Calculated properties

Compound  Symmetry  Functional  Incompressibility [GPa]
ordered In0.8Ga0.2N  I-4  SevenNet-l3i5+D3(BJ) (machine-learned potential)  140